DFT results

* rhombohedral NaBaTiNbO6 in R3m, rhombohedral: DFT-r2SCAN enthalpy of formation -3.1 eV per atom
* monoclinic TmCoNi3B4 in P21/m, monoclinic, NM calculation: DFT-PBE enthalpy of formation -0.5 eV per atom
* Zn3MoN4 in I-42m: r2SCANh enthalpy of formation -0.3 eV per atom
* rhombohedral Sr3Mn2O8 in R-3m, rhombohedral: r2SCAN+U enthalpy of formation -2.4 eV per atom